Simulation summary

SiCl4 adsorbed on the Si-terminated (011) surface of MnP-type RhSi (axes b < a < c) with 10.1 F per nm² adsorbed beforehand, 1.58 nm² cell; rev-vdW-DF2 (remark: the surface itself rearranges; the layer rearranges into a lower form than its reference; the layer has a lower arrangement that the search missed; may include a further rebuilding of the surface); q_Bader(ads) 0.09 e; change in surface work function after adsorption -0.43 eV; ω_max of the adsorbate (harmonic) 611 cm-1
Ru(0001) with 1 ML of H in fcc sites, C atom (in C9H24NO3Si, which has no bond to the surface; bonded to 2 H, O and C; 4.1 Å above the adsorbate-free surface's top heavy atom; one of 2 alike) of reacted (3-aminopropyl)triethoxysilane (turned into C9H24NO3Si (with H from the slab, with no bond to the surface)), coverage 0.63 per nm²; RPBE ΔSCF on r²SCAN+rVV10 geometries (remark: not checked against measurements; other products may be lower; the hole is probably overscreened in this small cell); core-level C 1s binding-energy shift (relative to C bonded to 2 H, O and C in gaseous APTES, after adding the adsorbate-free surface's work function) 0.29 eV
amorphous In-Ga-Zn oxide (In:Ga:Zn = 1:4:1), O atom (bonded to 1 In and 2 Ga at 1.78 to 2.17 Å), defect-free, quenched sample 7; LAK on r²SCAN geometries (remark: such values missed their lab check; a learned potential made the glass); ¹⁷O QCC (C_Q) 4.49 MHz
rutile TiO2 codoped with 1 Y_Ti and 1 P_Ti per 16 f.u., lowest arrangement found, stress-free, space group P1; DD-PBE0 on r²SCAN+rVV10 geometries (remark: not checked against measurements; the rutile cell can't hold a distortion that may lower it); calculated E_gap 3.40 eV
dissociation of adsorbed Mo(CO)6 into adsorbed Mo(CO)5 and CO on the Si-terminated (112) surface of tetragonal MoSi2 carrying 4.8 H atoms per nm², 1.65 nm² cell; harmonic transition-state theory on rev-vdW-DF2 (remark: this method missed its lab check on clean surfaces' barriers; may be too fast, as any rise to the separated fragments isn't counted); log10 k_fwd (s⁻¹) at 200 °C 4.4; log10 k_fwd (s⁻¹) at 300 °C 5.5; log10 k_fwd (s⁻¹) at 400 °C 6.3
zinc-blende GaAs in F-43m, Be on Ga's site next to a vacancy of As, net spin 1 μB at charge -1 and 0 μB at charge -2; HISS (remark: one charge is never the lowest (negative U); the pair isn't bound at some charges; such values missed their lab check); E_abs for electron photoemission to the conduction band from q = -2 (vertical) 0.95 eV; Eem for hole capture at q = -2 (vertical, if radiative) 0.77 eV
SiO2 in P41212, α-cristobalite structure, in shear on (010) along [100], other stresses relaxed; PBEsol; true shear stress τ at γ = 42% 10.7 GPa; true shear stress τ at γ = 45.5% 12.0 GPa; true shear stress τ at γ = 49% 13.4 GPa; true shear stress τ at γ = 52.5% 14.8 GPa
amorphous Ga-Zn oxide (Ga:Zn = 1:2), O atom (bonded to 1 Ga and 3 Zn at 1.89 to 2.01 Å), defect-free, quenched sample 5; LAK on r²SCAN geometries (remark: such values missed their lab check; a learned potential made the glass); ¹⁷O QCC (C_Q) -2.16 MHz
N dangling bond plus added F (two Si back-bonds) near the Si3N4/GaN polar-face interfaces, 2.7 Å into the amorphous Si3N4 from interface 1, the Ga face, (0001), of GaN against Si3N4; HSE06 (remark: one site in one model); total spin magnetic moment (q = 0) 0.00 μB; closest-neighbor bond length of the F atom, to N, charge state 0 1.420 Å; Q(F) from IAO analysis, charge state 0 -0.22 e
rhombohedral LaAlO3 in R-3c, C on La's site; HSE06 (remark: r2SCAN misplaces the host's 4f levels; a charge may not be stable; the host's gap may be too narrow; this method missed its lab check); (2-/3-) thermodynamic transition level above the valence band edge 5.35 eV; (2-/3-) thermodynamic transition level below the conduction band edge 0.13 eV
amorphous Ga-Zn oxide (Ga:Zn = 2:1), O atom (neighbours Ga at 1.82 Å (which has 4 O), Ga at 1.83 Å (4 O), Zn at 2.01 Å (5 O)), defect-free, quenched sample 7, 1 eV broadening, energy scale calibrated to ZnO's measured peak; LAK with a full core hole on r²SCAN geometries (remark: not checked against measurements; a learned potential made the glass); O K-edge absorption cross section at the 1st of 2 peaks 1.08 Mb; oxygen K-edge photoabsorption cross section at peak 2 of 2 0.39 Mb
oxidative addition reaction RhCl(CO) + HF → RhHClF(CO) in the gas phase; PW6B95-D3(BJ)//ωB97X-D3(BJ) (remark: the same calculation in ωB97M-V missed its lab check on transition metals' reaction enthalpies); ΔrH(298 K) -7.8 kJ mol⁻¹
elemental silicon, defect pair of substitutional Au and vanadium in an interstitial position, charge +1, spin 1/2, about C2v symmetry, nucleus: Au with 4 Si at 2.40 to 2.46 Å and 1 V at 2.75 Å, part of the defect, 2.75 Å from the atom with the most spin; HSE06 (remark: the ground state is unsure; may be spin-contaminated); Voronoi spin population of the atom -0.285 electrons; s-orbital spin population in the atom's PAW sphere 0.003 electrons; atomic p spin population ρp (PAW sphere) -0.144 electrons; d-projected spin magnetization within the atom's PAW sphere -0.049 electrons
wurtzite GaN in P63mc, Ca on Ga's site next to Ge on Ga's site, charge +1, spin 1/2, about C1 symmetry, nucleus: N with 4 Ga at 1.92 to 1.96 Å, 2.88 Å from the atom with the most spin; PBEsol on HSE06 geometries; a_iso(¹⁴N) 2.15 MHz; dipolar hyperfine coupling T of ¹⁴N (A∥ = A_iso + 2T) 3.22 MHz; ¹⁴N nuclear quadrupole coupling constant 0.33 MHz; Voronoi spin population of the atom 0.061 electrons
W adatom on pseudomorphic 2 ML Pt/Ir(111); r²SCAN+rVV10 (remark: not checked against measurements; the added element's arrangement is assumed); minimum activation energy for surface diffusion by hopping 0.169 eV; adatom–substrate atom exchange barrier 0.724 eV
reaction Ti(N(CH3)2)Cl* → TiCl* + N(CH3)2* on N/Ti-terminated TiN(100); r²SCAN+rVV10//rev-vdW-DF2 (remark: the same calculation in rev-vdW-DF2 missed its lab check; an earlier saddle may be higher); reaction barrier measured from the adsorbed reactant 1.80 eV
Y2O3 (amorphous), one H2 molecule, at one cell's bottleneck, in a ring of 3 Y and 3 O atoms, centred 1.81 Å from the nearest atom of the undisturbed glass, closest contact H to Y 2.10 Å; PBE0-D3(BJ) on r²SCAN+rVV10 geometries (remark: not checked against measurements; a learned potential made the glass; for the intact gas, which may also react with the glass); activation energy for permeation, from the gas phase to the top of the easiest path through the glass 1.46 eV; energy barrier for diffusion along the easiest path through the glass (highest point minus lowest-energy site) 1.47 eV
amorphous In-Ga-Zn oxide (In:Ga:Zn = 3:1:1), O atom (bonded to 3 In and 1 Zn; 2.71 Å from the defect) at an O vacancy (charge +2; the missing O was bonded to 3 In and 1 Zn; nearest metals In at 2.2 Å, In at 2.4 Å, Zn at 2.7 Å, In at 2.7 Å and Zn at 2.9 Å); r2SCAN (remark: such values missed their lab check; a learned potential made the glass); ¹⁷O QCC (C_Q) 3.35 MHz; quadrupolar asymmetry parameter ηQ 0.86
monolayer SnS2 supported by a polar CuBiP2S6 monolayer, √3×√3 on 1×1 cells, rotated by 30°, the polar layer strained to fit, the polar layer's dipole away from SnS2, which lies on its side without the Cu; HSE06 on r²SCAN+rVV10 geometries (remark: not checked against measurements); valence band maximum relative to the vacuum above (at 0.47 of the way from Γ to M in the supercell's folded zone) -6.840 eV; share of the VBM partial charge density in layer 1 from the bottom 97 %; share of the VBM partial charge density in layer 2 from the bottom 3 %; CBM at supercell M, relative to the vacuum level on the upper side -4.937 eV; layer-projected weight of the conduction band minimum (CBM) on layer 1 from the bottom 2 %; layer-projected weight of the conduction band minimum (CBM) on layer 2 from the bottom 98 %
W(110)-(2×1) with 0.5 ML of O in threefold hollow sites, Cl atom (bonded to 3 W of the surface) of reacted SiMe3Cl (split into C3H9Si (on O) and Cl (on W)), coverage 0.88 per nm²; PBEsol ΔSCF on r²SCAN+rVV10 geometries (remark: its lab check passed, but had no case like this; other products may be lower); EB(Cl 2p3/2) (EF = 0, calibrated to one experimental line) 199.29 eV
m-hafnium(IV) oxide, defect pair of Nb replacing Hf and Sr replacing Hf (Nb_Hf–Sr_Hf), in its lowest form at each charge; r2SCAN (remark: not checked against measurements); charge-state -1 relaxation volume, Fermi level pinned to the valence band edge 10.2 Å3; ΔV_rel (q = -1, EF = EC) 9.3 Å3; gradient of formation energy against tensile biaxial strain, (001) plane, charge -1, p-type limit (EF at VBM) -234 meV/%; strain derivative of the defect formation energy under uniaxial tension along [100], charge state -1, Fermi level at the VBM -107 meV/%
oxygen dangling bond (two aluminum neighbors) with added hydrogen close to the interface of amorphous Al2O3 on single-layer WSe2, 1.5 Å into the amorphous Al2O3 from interface 1; HISS (remark: one site in one model; a lower structure may be missing; not checked against measurements); Eb (>0 bound, free H atom reference) with EF at the VBM of ML WSe2 5.10 eV; Eb (>0 bound, free H atom reference) at midgap EF in ML WSe2 4.19 eV; E_bind (free H atom reference, >0 = bound), EF = E_CBM of single-layer WSe2 3.28 eV
Si3H8* → SiH3SiH2SiH2* + H* on the Ni-terminated (100) surface of δ-Ni2Si (b < a < c setting) with 5.7 CO/nm² preadsorbed, 1.05 nm² cell; optB88-vdW//rev-vdW-DF2 (remark: the same calculation in rev-vdW-DF2 missed its lab check on clean surfaces' barriers; the layer rearranges into a higher form than its reference, and a lower one may exist; it may split as it lands); reaction barrier measured from the adsorbed reactant 0.06 eV
a-Ga2O3, O atom (bonded to 3 Ga; 2.79 Å from the defect) at an O vacancy holding one H (charge +1; as H on metal; the missing O was bonded to 3 Ga; nearest metals Ga at 1.7 Å, Ga at 1.9 Å, Ga at 2.3 Å, Ga at 3.0 Å and Ga at 3.7 Å); r2SCAN (remark: such values missed their lab check; a learned potential made the glass); ¹⁷O QCC (C_Q) 4.86 MHz; quadrupolar asymmetry parameter ηQ 0.56